Simulation summary

- NiAgTe (space group P4/nmm): r2SCAN ab-plane electron-phonon resistivity at 300 K 44.20 micro-ohm cm, phonon contribution to the c-axis resistivity at 300 K 56.56 micro-ohm cm, electron-phonon coupling strength λ 0.605, electronic MFP λe (T = 300 K) 3.213 nm
- HfNi2Si2 (space group I4/mmm): PBEsol ab-plane electron-phonon resistivity at 300 K 15.28 micro-ohm cm, phonon contribution to the c-axis resistivity at 300 K 8.508 micro-ohm cm, electron-phonon coupling strength λ 0.289, electronic MFP λe (T = 300 K) 8.692 nm
- Sc2TeS (space group R-3m), on the lattice of Y2TeS: PBEsol (remark: doubtful) ab-plane electron-phonon resistivity at 300 K 70.29 micro-ohm cm, phonon contribution to the c-axis resistivity at 300 K 387.1 micro-ohm cm, electron-phonon coupling strength λ 0.227, electronic MFP λe (T = 300 K) 7.250 nm
- Rh2CuSi2 (space group P4/mbm): PBEsol (remark: doubtful) ab-plane electron-phonon resistivity at 300 K 22.91 micro-ohm cm, phonon contribution to the c-axis resistivity at 300 K 28.88 micro-ohm cm, electron-phonon coupling strength λ 0.299
- Ca3Si5 (space group P-62m): r2SCAN ab-plane electron-phonon resistivity at 300 K 84.97 micro-ohm cm, phonon contribution to the c-axis resistivity at 300 K 55.08 micro-ohm cm, electron-phonon coupling strength λ 0.479, electronic MFP λe (T = 300 K) 4.949 nm
- Sc3Rh2Ag (space group P4/mmm): PBEsol ab-plane electron-phonon resistivity at 300 K 14.63 micro-ohm cm, phonon contribution to the c-axis resistivity at 300 K 10.63 micro-ohm cm, electron-phonon coupling strength λ 0.247, electronic MFP λe (T = 300 K) 10.08 nm
- ScNi6P4 (space group P-6m2): r2SCAN ab-plane electron-phonon resistivity at 300 K 42.68 micro-ohm cm, phonon contribution to the c-axis resistivity at 300 K 25.28 micro-ohm cm, electron-phonon coupling strength λ 0.318, electronic MFP λe (T = 300 K) 5.271 nm
- Ta2Pd (space group I4/mcm), lattice fixed to that of Ta2Ni: PBEsol ab-plane electron-phonon resistivity at 300 K 65.71 micro-ohm cm, phonon contribution to the c-axis resistivity at 300 K 41.22 micro-ohm cm, electron-phonon coupling strength λ 0.844, electronic MFP λe (T = 300 K) 2.049 nm
- BaAgCu (space group P-6m2): r2SCAN ab-plane electron-phonon resistivity at 300 K 12.34 micro-ohm cm, phonon contribution to the c-axis resistivity at 300 K 21.54 micro-ohm cm, electron-phonon coupling strength λ 0.207, electronic MFP λe (T = 300 K) 15.63 nm
- TiNbAlC (space group P-3m1): r2SCAN ab-plane electron-phonon resistivity at 300 K 14.31 micro-ohm cm, phonon contribution to the c-axis resistivity at 300 K 116.1 micro-ohm cm, electron-phonon coupling strength λ 0.198, electronic MFP λe (T = 300 K) 12.02 nm [experiment: TiNbAlC (P63/mmc): resistivity = 78 μΩ cm (300 K)]
- TiCo2ZnGe2 (space group P-3m1): r2SCAN ab-plane electron-phonon resistivity at 300 K 35.24 micro-ohm cm, phonon contribution to the c-axis resistivity at 300 K 32.27 micro-ohm cm, electron-phonon coupling strength λ 0.344, electronic MFP λe (T = 300 K) 4.842 nm
- Ta3Nb2Rh (space group P4/mmm): r2SCAN ab-plane electron-phonon resistivity at 300 K 17.30 micro-ohm cm, phonon contribution to the c-axis resistivity at 300 K 38.64 micro-ohm cm, electron-phonon coupling strength λ 0.691, electronic MFP λe (T = 300 K) 4.962 nm
- D019 WIr3: PBEsol ab-plane electron-phonon resistivity at 300 K 17.61 micro-ohm cm, phonon contribution to the c-axis resistivity at 300 K 14.18 micro-ohm cm, electron-phonon coupling strength λ 0.364, electronic MFP λe (T = 300 K) 7.274 nm
- GaAlNAs (space group P3m1): r2SCAN (remark: doubtful) ab-plane electron-phonon resistivity at 300 K 46.03 micro-ohm cm, phonon contribution to the c-axis resistivity at 300 K 61.89 micro-ohm cm, electron-phonon coupling strength λ 0.268, electronic MFP λe (T = 300 K) 15.87 nm
- TaZrCN (space group P63mc), lattice fixed to that of TaNbCN: PBEsol ab-plane electron-phonon resistivity at 300 K 16.46 micro-ohm cm, phonon contribution to the c-axis resistivity at 300 K 48.53 micro-ohm cm, electron-phonon coupling strength λ 0.360, electronic MFP λe (T = 300 K) 8.876 nm
- CoWP2 (space group P63/mmc): r2SCAN ab-plane electron-phonon resistivity at 300 K 32.30 micro-ohm cm, phonon contribution to the c-axis resistivity at 300 K 20.02 micro-ohm cm, electron-phonon coupling strength λ 0.461, electronic MFP λe (T = 300 K) 4.916 nm
- hexagonal MoP, (0001) biaxial strain, ε = +1%: PBEsol ab-plane electron-phonon resistivity at 300 K 11.95 micro-ohm cm, phonon contribution to the c-axis resistivity at 300 K 8.673 micro-ohm cm, electron-phonon coupling strength λ 0.267, electronic MFP λe (T = 300 K) 10.75 nm
- HfZn (space group P4/mmm), on the lattice of TiZn: PBEsol ab-plane electron-phonon resistivity at 300 K 10.21 micro-ohm cm, phonon contribution to the c-axis resistivity at 300 K 22.16 micro-ohm cm, electron-phonon coupling strength λ 0.512, electronic MFP λe (T = 300 K) 6.439 nm
- Ta2NbIr (space group P42/mmc): r2SCAN ab-plane electron-phonon resistivity at 300 K 20.21 micro-ohm cm, phonon contribution to the c-axis resistivity at 300 K 18.93 micro-ohm cm, electron-phonon coupling strength λ 0.264, electronic MFP λe (T = 300 K) 9.195 nm
- fcc Pd, uniaxial ε_[111] = +1.6%, ε⊥ = 0: PBEsol ab-plane electron-phonon resistivity at 300 K 8.287 micro-ohm cm, phonon contribution to the c-axis resistivity at 300 K 8.848 micro-ohm cm, electron-phonon coupling strength λ 0.340, electronic MFP λe (T = 300 K) 7.335 nm [experiment: unstrained Pd (Fm-3m): resistivity = 11 μΩ cm (293 K), resistivity = 10.8 μΩ cm (293 K)]
- CaZnGeH (space group P4/nmm): PBEsol ab-plane electron-phonon resistivity at 300 K 14.40 micro-ohm cm, phonon contribution to the c-axis resistivity at 300 K 35.18 micro-ohm cm, electron-phonon coupling strength λ 0.419, electronic MFP λe (T = 300 K) 9.219 nm
- fcc Au, uniaxial ε_[111] = +1.5%, ε⊥ = 0: r2SCAN ab-plane electron-phonon resistivity at 300 K 3.170 micro-ohm cm, phonon contribution to the c-axis resistivity at 300 K 3.339 micro-ohm cm, electron-phonon coupling strength λ 0.232, electronic MFP λe (T = 300 K) 27.63 nm [experiment: unstrained Au (Fm-3m): electron–phonon coupling constant = 0.13 (femtosecond pump-probe reflectivity); unstrained Au (fcc, Fm-3m): resistivity = 2.19 μΩ cm (273 K), resistivity = 2.2 μΩ cm (300 K)]
- Ba2TiTaO6 (space group P4/mmm): r2SCAN ab-plane electron-phonon resistivity at 300 K 18.89 micro-ohm cm, phonon contribution to the c-axis resistivity at 300 K 21.37 micro-ohm cm, electron-phonon coupling strength λ 0.196, electronic MFP λe (T = 300 K) 11.21 nm
- BaPtZn2Si (space group I4mm), on the lattice of BaPtZn2Ge: PBEsol ab-plane electron-phonon resistivity at 300 K 29.92 micro-ohm cm, phonon contribution to the c-axis resistivity at 300 K 19.40 micro-ohm cm, electron-phonon coupling strength λ 0.414, electronic MFP λe (T = 300 K) 8.291 nm
- TaCu2Al3 (space group P4/mmm), on the lattice of TaCu2Zn3: r2SCAN ab-plane electron-phonon resistivity at 300 K 17.37 micro-ohm cm, phonon contribution to the c-axis resistivity at 300 K 22.15 micro-ohm cm, electron-phonon coupling strength λ 0.438, electronic MFP λe (T = 300 K) 8.531 nm
- NbVMo2 (space group P4/mmm): r2SCAN ab-plane electron-phonon resistivity at 300 K 5.358 micro-ohm cm, phonon contribution to the c-axis resistivity at 300 K 5.426 micro-ohm cm, electron-phonon coupling strength λ 0.311, electronic MFP λe (T = 300 K) 12.68 nm
- ZrV2 (space group I4/mmm): r2SCAN ab-plane electron-phonon resistivity at 300 K 58.37 micro-ohm cm, phonon contribution to the c-axis resistivity at 300 K 80.36 micro-ohm cm, electron-phonon coupling strength λ 1.082, electronic MFP λe (T = 300 K) 1.800 nm [experiment: ZrV2 (Laves phase, Fd-3m): electron–phonon coupling constant = 0.88]
- Sc6Sn2O (space group P-3m1): r2SCAN ab-plane electron-phonon resistivity at 300 K 69.83 micro-ohm cm, phonon contribution to the c-axis resistivity at 300 K 78.08 micro-ohm cm, electron-phonon coupling strength λ 0.442, electronic MFP λe (T = 300 K) 2.746 nm
- AgCuAl2 (space group I-4m2), lattice fixed to that of AgCuZn2: r2SCAN ab-plane electron-phonon resistivity at 300 K 8.293 micro-ohm cm, phonon contribution to the c-axis resistivity at 300 K 10.64 micro-ohm cm, electron-phonon coupling strength λ 0.433, electronic MFP λe (T = 300 K) 10.94 nm
- Nb2Ge3 (space group I4/mmm), lattice fixed to that of W2Ge3: r2SCAN ab-plane electron-phonon resistivity at 300 K 62.10 micro-ohm cm, phonon contribution to the c-axis resistivity at 300 K 23.84 micro-ohm cm, electron-phonon coupling strength λ 0.648, electronic MFP λe (T = 300 K) 4.574 nm
- Ir5Cu (space group P4/mmm): r2SCAN ab-plane electron-phonon resistivity at 300 K 7.861 micro-ohm cm, phonon contribution to the c-axis resistivity at 300 K 10.77 micro-ohm cm, electron-phonon coupling strength λ 0.385, electronic MFP λe (T = 300 K) 6.976 nm
- LaZnSi (space group P63/mmc): r2SCAN ab-plane electron-phonon resistivity at 300 K 46.77 micro-ohm cm, phonon contribution to the c-axis resistivity at 300 K 82.02 micro-ohm cm, electron-phonon coupling strength λ 0.525, electronic MFP λe (T = 300 K) 3.469 nm